Computed values

According to r2SCAN, cubic dizirconium carbide in Fd-3m (spin-orbit: if heavy) has a 300 K resistivity of 8-nm-wide square nanowires from r2SCAN, corrected for spin-orbit interaction where applicable of 39.0 micro-ohm cm. At the r2SCAN level, trigonal Ti2Ag5B2 in P-3m1 (spin-orbit: if heavy) shows a 300 K resistivity of 8-nm-wide square nanowires from r2SCAN, corrected for spin-orbit interaction where applicable of 18.3 micro-ohm cm.